Within HSE06 on r2SCAN+rVV10 geometries, polar orthorhombic (Pca21) ZrO2 with Lu on 6.25% of the cation sites and compensating vacancies on 1.56% of the O sites ((111) film at 0% biaxial strain, one quasi-random Zr30Lu2O63 cell, uniform polarization reversal through the tetragonal structure) is found to have a theoretical band gap (at the transition state) of 5.26 eV.
Within DFT-PBEsol, layered hexagonal (held flat) GaN with Zn on 16.7% of the cation sites and Ti on 16.7% of the cation sites (clamped to the wurtzite phase's (0001) plane at +2% biaxial strain, one quasi-random Ga32Zn8Ti8N48 cell) (remark: the same calculation in HSE06 missed its lab check) is found to have a theoretical band gap (counting any defect levels) of 0.96 eV.